Calculated properties

Q: What does r2SCAN meta-GGA give for Pd4AgAu (space group P2/c)?
A: The D(E_F) is 1.22 per eV per atom.

Task: estimate the r2SCAN meta-GGA result for Pd2PtCu2Au2 (space group C2/m).
Answer: D(E_F) 0.48 per eV per atom

Q: What does r2SCAN meta-GGA give for Ca6MgAg5 (space group P2/m)?
A: The D(E_F) is 0.87 per eV per atom.

Q: What does r2SCAN meta-GGA give for Sc5AuSb2 (space group Pbam)?
A: The D(E_F) is 0.73 per eV per atom.

Task: estimate the r2SCAN meta-GGA result for Cs8Au5I (space group I-4).
Answer: D(E_F) 0.84 per eV per atom

Q: What does r2SCAN meta-GGA give for BaLaGa (space group P4/nmm)?
A: The D(E_F) is 0.35 per eV per atom.

Task: estimate the r2SCAN meta-GGA result for ScMg2Ag3 (space group P4/mmm).
Answer: D(E_F) 0.47 per eV per atom

Task: estimate the r2SCAN meta-GGA result for LaCo2B2N (space group I4/mmm).
Answer: D(E_F) 0.19 per eV per atom

Q: What does r2SCAN meta-GGA give for Hf3GeP2 (space group Immm)?
A: The D(E_F) is 0.34 per eV per atom.

Task: estimate the r2SCAN meta-GGA result for Ti6CrBi2 (space group P-62m).
Answer: D(E_F) 0.73 per eV per atom

Task: estimate the r2SCAN meta-GGA result for SrMg5Ag2 (space group Immm).
Answer: D(E_F) 0.50 per eV per atom

Q: What does r2SCAN meta-GGA give for Fe2CoRh (space group P4/mmm)?
A: The D(E_F) is 0.63 per eV per atom.